First-principles data

Ga1 Ge1 Mg2 (space group Amm2, no. 38) was studied in MN12-L, where its N(E) within ~0.2 eV of E_F equals 0.165 states/eV per atom and its average electron speed at the Fermi level equals 9.167 10⁵ m/s.
Cl5 Fr2 O1 W1 (space group I4mm, no. 107) (external pressure of 8 GPa) was studied in PBEsol+SOC, where its N(E) within ~0.2 eV of E_F equals 0.356 states/eV per atom.